Calculated properties

RPBE + transition-state theory with r2SCAN vibrations gives orthorhombic YSi (Cmcm) (ideal stoichiometry) (remark: the same calculation in r2SCAN missed its lab check on diffusion in compounds; a lower path may exist) an activation energy for net-transport (not tracer) diffusion of Y along the a axis at 300 °C of 3.96 eV, a base-10 logarithm of the net-transport diffusion coefficient of yttrium along [100], as distinct from its tracer value, in cm²/s at 100 °C of -53.9, a base-10 logarithm of the net-transport diffusion coefficient of yttrium along [100], as distinct from its tracer value, in cm²/s at 300 °C of -35.3 and a base-10 logarithm of the net-transport diffusion coefficient of yttrium along [100], as distinct from its tracer value, in cm²/s at 400 °C of -30.1.